{"compound": "α-cristobalite SiO2(101) with 4.9 single silanols per nm²", "system": "Al atom (in C12H31AlN3; bonded to 3 N, and to O of the surface) of reacted Al(NEt2)3 (turned into C12H31AlN3 (with H from the slab, on O)), coverage 0.61 per nm²", "method": "r2SCAN+rVV10", "remark": "other products may be lower", "minimum Al–N bond length [Å]": 1.80, "d_max(Al–N) [Å]": 2.03, "Al(adsorbate)-O(surface) bond distance [Å]": 1.75, "perpendicular height above the outermost heavy atom of the adsorbate-free substrate [Å]": 1.4}
{"compound": "bare AlN(10-10)", "system": "surface Al atom (bonded to 3 N, and to O of the adsorbate; 0.1 Å above the adsorbate-free surface's top heavy atom) beside reacted iPrOH (split into C3H7O (on Al) and H (on N)), coverage 1.08 per nm²", "method": "r2SCAN+rVV10", "remark": "other products may be lower", "minimum Al–N bond length [Å]": 1.88, "d_max(Al–N) [Å]": 1.92, "substrate–adsorbate bond distance d(Al–O) [Å]": 1.72}